Computed values

## Ag (space group Fm-3m, #225), under uniaxial strain of +1.6% in the [111] direction
WC results
near-Fermi-level density of states (DOS, window half-width ≈ 0.2 eV): 0.271 states/eV per atom
average v_F: 13.99 10⁵ m/s
ħω_p (directional average): 9.021 eV
Drude plasma frequency for light polarized in the basal plane: 9.041 eV
c-axis Drude plasma frequency: 8.982 eV
(ρλ)_avg over directions: 8.600 10⁻¹⁶ Ω m²
experiment: unstrained Ag (Fm-3m): plasma energy 9.2 eV (Drude fit with constant interband permittivity), plasma energy 9.12 eV (Drude model), plasma energy 9.1 eV (300 K, infrared Drude fit)

## NiAl (space group P6/mmm, #191)
r2SCAN-L results
near-Fermi-level density of states (DOS, window half-width ≈ 0.2 eV): 0.377 states/eV per atom

## D03 Mg3Y
MS-B86bl results
remark: doubtful: the k-mesh, or the interpolation on it, may be too coarse
near-Fermi-level density of states (DOS, window half-width ≈ 0.2 eV): 0.453 states/eV per atom
average v_F: 6.594 10⁵ m/s

## HoCo3B2 (space group P6/mmm, #191), uniaxial [11-20] strain of +3%, laterally clamped
PBEsol+SOC results
remark: doubtful: the cells may be in different spin or electronic states, so their differences needn't come from the stated change
near-Fermi-level density of states (DOS, window half-width ≈ 0.2 eV): 1.240 states/eV per atom
maximum absolute site-resolved orbital moment m_orb: 3.175 μB

## NbRh2Al (space group P4/mmm, #123)
r²SCAN results
near-Fermi-level density of states (DOS, window half-width ≈ 0.2 eV): 0.509 states/eV per atom
average v_F: 6.022 10⁵ m/s

## TiCuSi2 (space group P4/nmm, #129)
LDA results
near-Fermi-level density of states (DOS, window half-width ≈ 0.2 eV): 0.493 states/eV per atom

## V3Mo2 (space group R-3m), -0.75% uniaxial strain along [0001]
WC results
near-Fermi-level density of states (DOS, window half-width ≈ 0.2 eV): 0.878 states/eV per atom

## Y3Fe2Zn (space group P4/mmm)
PBEsol results
remark: doubtful: it relaxed to a cell whose proportions differ from the given one's by over 8%
near-Fermi-level density of states (DOS, window half-width ≈ 0.2 eV): 1.477 states/eV per atom
spin polarization around the Fermi energy: -59.58 %
arithmetic mean of the Voigt and Reuss shear moduli: 28.51 GPa
Young's modulus E in the Hill approximation: 74.97 GPa
C11: 103.4 GPa
C12: 46.71 GPa